Calculated properties

We ran DFT (r2SCAN) on interstitial N at the coincidence interface of tetragonal MoSi2(110) with Ru(0001) (1.24 nm² of interface per solute atom, supercell with 7:19 surface cells, rotation angle 4.2°, in-plane strains in Ru of 1.6% and 1.3%) (remark: not checked against measurements; an idealized interface, with no sites tried inside the Ru; the conductor would break within itself first) and found that its free-surface segregation energy from an interstitial site in bulk MoSi2 (negative if bound) (solute on the Ru fracture surface) is -4.45 eV.
We ran DFT (r2SCAN) on interstitial H at the tetragonal MoSi2(110)/Si-terminated 3C-SiC(111) coincidence interface (one solute atom per 0.71 nm², with SiC strained -2% and -2.3% to fit a 4:9 surface-cell match at 0.1° rotation) (remark: not checked against measurements; an idealized interface, with no sites tried inside the SiC) and found that its surface segregation energy of an interstitial solute from bulk MoSi2 onto the MoSi2 fracture surface (< 0 when bound) is -1.50 eV.